First-principles data

an antiparallel bilayer of HfS2 on GaS midway between AbbA BaC and AbbA CbA stacking, sites lettered from the bottom, anions in capitals, strained to a common lattice / rev-vdW-DF2 (remark: not checked against measurements) / Δφ (electrostatic potential in vacuum, above minus below) -40.8 mV
a parallel bilayer of GaSe-type AlTe on InSe in AbbA CaaC stacking, sites lettered from the bottom, anions in capitals, strained to a common lattice / rev-vdW-DF2 (remark: not checked against measurements) / Δφ (electrostatic potential in vacuum, above minus below) 187.0 mV / rigid-layer shear (C) mode frequency 13.4 cm-1 / wavenumber of the rigid-layer breathing mode 23.9 cm-1
bilayer van der Waals heterostructure of PtS₂ on HfS₂ with parallel AbC BcA stacking, sites lettered from the bottom, anions in capitals, strained to a common lattice / HSE06-D3(BJ) on r2SCAN+rVV10 geometries (remark: not checked against measurements) / Δφ (electrostatic potential in vacuum, above minus below) -27.8 mV
an antiparallel bilayer of CdI2-type CaCl2 on InSe in AbbA CbA stacking, sites lettered from the bottom, anions in capitals, strained to a common lattice / HSE06-D3(BJ) on r2SCAN+rVV10 geometries (remark: not checked against measurements) / Δφ (electrostatic potential in vacuum, above minus below) 98.3 mV
bilayer of WSSe (S-W-Se from the bottom) midway between AbA BcB and AbA CaC stacking, sites lettered from the bottom, anions in capitals / HSE06-D3(BJ) on r2SCAN+rVV10 geometries (remark: not checked against measurements) / Δφ (electrostatic potential in vacuum, above minus below) 1446.5 mV
AbC/AcB structure of antiparallel (AP) bilayer PtSe₂, under a vertical pressure of 4 GPa, sites lettered from the bottom, anions in capitals / HSE06-D3(BJ) on r2SCAN+rVV10 geometries (remark: not checked against measurements) / Δφ (electrostatic potential in vacuum, above minus below) 143.6 mV
parallel two-layer stack with ZrSe₂ (AbC) below and SnSe₂ (AbC) above, sites lettered from the bottom, anions in capitals, strained to a common lattice / rev-vdW-DF2 (remark: not checked against measurements) / Δφ (electrostatic potential in vacuum, above minus below) -45.3 mV / rigid-layer shear (C) mode frequency 16.5 cm-1 / wavenumber of the rigid-layer breathing mode 30.7 cm-1
5-layer stack of MoS2 in AbA BcB CbC BcB AbA stacking, sites lettered from the bottom, anions in capitals / HSE06-D3(BJ) on r2SCAN+rVV10 geometries (remark: not checked against measurements) / Δφ (electrostatic potential in vacuum, above minus below) 0.0 mV / 2D polarization P_z (+z upward, normal to the layers) 0.000 pC/m
an antiparallel bilayer of GaS on H-MoTe2 in AbA BaaB stacking, sites lettered from the bottom, anions in capitals, strained to a common lattice / HSE06-D3(BJ) on r2SCAN+rVV10 geometries (remark: not checked against measurements) / Δφ (electrostatic potential in vacuum, above minus below) 28.2 mV
bilayer of MoSSe (Se-Mo-S from the bottom) on WSe2 midway between AbA BaB and AbA CbC stacking, sites lettered from the bottom, anions in capitals, strained to a common lattice / HSE06-D3(BJ) on r2SCAN+rVV10 geometries (remark: not checked against measurements) / Δφ (electrostatic potential in vacuum, above minus below) -790.1 mV
AbbA BaC-stacked antiparallel heterobilayer of PtSe₂ on GaSe, sites lettered from the bottom, anions in capitals, strained to a common lattice / rev-vdW-DF2 (remark: not checked against measurements) / Δφ (electrostatic potential in vacuum, above minus below) -126.7 mV / rigid-layer shear (C) mode frequency 12.7 cm-1 / wavenumber of the rigid-layer breathing mode 25.8 cm-1
a bilayer of WSSe (Se-W-S from the bottom) on WSe2 in AbA AcA stacking, sites lettered from the bottom, anions in capitals, strained to a common lattice / optB86b-vdW (remark: not checked against measurements) / Δφ (electrostatic potential in vacuum, above minus below) -713.8 mV
an antiparallel bilayer of MgCl2 on H-MoTe2 in AbA CbA stacking, sites lettered from the bottom, anions in capitals, strained to a common lattice / optB86b-vdW (remark: not checked against measurements) / Δφ (electrostatic potential in vacuum, above minus below) 187.7 mV / rigid-layer shear (C) mode frequency 14.3 cm-1 / wavenumber of the rigid-layer breathing mode 33.3 cm-1
a 4-layer stack of WSe2 in AbA BcB CbC BaB stacking, sites lettered from the bottom, anions in capitals / HSE06-D3(BJ) on r2SCAN+rVV10 geometries (remark: not checked against measurements) / Δφ (electrostatic potential in vacuum, above minus below) -90.3 mV / 2D polarization P_z (+z upward, normal to the layers) -0.800 pC/m
bilayer of α-In2Se3-type Ga2Se3 (fourfold side down) midway between AbBcA BcCaB and AbBcA CaAbC stacking, sites lettered from the bottom, anions in capitals / rev-vdW-DF2 (remark: not checked against measurements; rough, as the gap is nearly or fully closed) / Δφ (electrostatic potential in vacuum, above minus below) -1961.7 mV
an antiparallel bilayer of HfS2 on H-MoTe2 in AbA CbA stacking, sites lettered from the bottom, anions in capitals, strained to a common lattice / optB86b-vdW (remark: not checked against measurements; rough, as the gap is nearly or fully closed) / Δφ (electrostatic potential in vacuum, above minus below) -324.4 mV / rigid-layer shear (C) mode frequency 15.9 cm-1 / wavenumber of the rigid-layer breathing mode 28.7 cm-1
4-layer stack of InSe in AbbA BccB CaaC AccA stacking, sites lettered from the bottom, anions in capitals / HSE06-D3(BJ) on r2SCAN+rVV10 geometries (remark: not checked against measurements) / Δφ (electrostatic potential in vacuum, above minus below) 0.8 mV / 2D polarization P_z (+z upward, normal to the layers) 0.007 pC/m
an antiparallel bilayer of PtSe2 on ZrS2 in AbC AcB stacking, sites lettered from the bottom, anions in capitals, strained to a common lattice / HSE06-D3(BJ) on r2SCAN+rVV10 geometries (remark: not checked against measurements) / Δφ (electrostatic potential in vacuum, above minus below) -16.4 mV
AbC/AcB structure of antiparallel (AP) bilayer ZrSe₂, under a vertical pressure of 4 GPa, sites lettered from the bottom, anions in capitals / optB86b-vdW (remark: not checked against measurements) / Δφ (electrostatic potential in vacuum, above minus below) 105.2 mV / rigid-layer shear (C) mode frequency 22.4 cm-1 / wavenumber of the rigid-layer breathing mode 53.3 cm-1 / V_top − V_bottom (mean electrostatic potential at each layer's atoms) 84.0 mV
parallel bilayer of SnS2 on H-MoTe2 midway between AbA BcA and AbA CaB stacking, sites lettered from the bottom, anions in capitals, strained to a common lattice / HSE06-D3(BJ) on r2SCAN+rVV10 geometries (remark: not checked against measurements) / Δφ (electrostatic potential in vacuum, above minus below) -27.7 mV
4-layer stack of BN in Ab Ca Ab Bc stacking, sites lettered from the bottom, anions in capitals / HSE06-D3(BJ) on r2SCAN+rVV10 geometries (remark: not checked against measurements) / Δφ (electrostatic potential in vacuum, above minus below) 116.9 mV / 2D polarization P_z (+z upward, normal to the layers) 1.035 pC/m
4-layer stack of H-MoTe2 in AbA BaB AcA CaC stacking, sites lettered from the bottom, anions in capitals / HSE06-D3(BJ) on r2SCAN+rVV10 geometries (remark: not checked against measurements) / Δφ (electrostatic potential in vacuum, above minus below) -52.4 mV / 2D polarization P_z (+z upward, normal to the layers) -0.464 pC/m
parallel bilayer of WSi2N4 on MoSi2N4 in AbBcBbA BcCaCcB stacking, sites lettered from the bottom, anions in capitals, strained to a common lattice / rev-vdW-DF2 (remark: not checked against measurements) / Δφ (electrostatic potential in vacuum, above minus below) 138.8 mV / rigid-layer shear (C) mode frequency 16.2 cm-1 / wavenumber of the rigid-layer breathing mode 30.0 cm-1
bilayer van der Waals heterostructure of WS₂ on MoS₂ with parallel alignment and AbA BcB stacking order, sites lettered from the bottom, anions in capitals, strained to a common lattice / optB86b-vdW (remark: not checked against measurements) / Δφ (electrostatic potential in vacuum, above minus below) -22.9 mV / rigid-layer shear (C) mode frequency 19.5 cm-1 / wavenumber of the rigid-layer breathing mode 32.9 cm-1